Calculated properties

Task: estimate the r²SCAN+rVV10 result for CaMg₅As₄ in P3̄m1 (under biaxial strain of -1.5% in the (101̄0) plane).
Answer: E_strain 3.389 meV atom⁻¹ and average in-plane stress (tensile positive) -1.683 GPa

Q: What does SevenNet-0 (machine-learned potential) give for Sr₅Te₄Se in C2/m?
A: The Voigt–Reuss–Hill shear modulus is 16.42 GPa, the Young's modulus (Voigt–Reuss–Hill average) is 41.84 GPa, the maximum zone-centre vibrational frequency of the computational cell is 123.0 cm⁻¹, the Poisson's ratio (Voigt–Reuss–Hill average) is 0.274, the longitudinal sound velocity v_l (polycrystalline) is 3.368 km/s and the transverse acoustic velocity v_T in polycrystalline form is 1.879 km/s.

Task: estimate the PBEsol result for Sc₃AlO₆ in P3̄m1.
Answer: hole effective mass (harmonic mean over directions) 0.890 m₀, Voigt–Reuss–Hill shear modulus 47.40 GPa, Young's modulus (Voigt–Reuss–Hill average) 130.5 GPa, single-crystal elastic constant C11 266.0 GPa and single-crystal elastic constant C12 225.4 GPa

Task: estimate the rVV10 result for Ti₃STe₅ in P3m1 (remark: without LO-TO splitting).
Answer: maximum zone-center phonon frequency (no LO-TO splitting) 297 cm⁻¹

Q: What does r2SCAN give for Cs2Na2Mg4As3P in I4mm?
A: The static ε_r is 12.4.

Q: What does rVV10 give for AlBiCl₆ in P312?
A: The formation energy is -1.43 eV per atom.

Task: estimate the HSE06 result for PbCd₂ZnSe₄ in Pm (under biaxial strain of -2.4% in the (001) plane).
Answer: theoretical min. direct gap 2.033 eV, E_strain 5.514 meV atom⁻¹ and average in-plane stress (tensile positive) -1.338 GPa

Q: What does PBEsol give for SrLu₂O₄ (strontium lutetium oxide) in Cmcm?
A: The formation energy is -3.38 eV per atom.

Task: estimate the LDA result for AgCuAl₂Te₄ in I4̄2m.
Answer: V/N 27.4 Å^3/atom

Q: What does PBEsol give for Sr₄H₃F₅ in P4̄3m (remark: doubtful)?
A: The conduction-band effective mass is 2.61 m₀.

Task: estimate the PBEsol result for Li₂ScRhO₄ in P2/m.
Answer: lattice constant a 4.995 Å, b 3.072 Å, c 5.209 Å, crystallographic density D_x 4.952 g/cm3, mean nearest-neighbor separation 2.063 Å and conventional unit-cell parameter β 108.8 degrees

Q: What does r2SCAN give for Cs₄TlI₄Cl in I4 (remark: doubtful)?
A: The conduction-band effective mass is 1.40 m₀.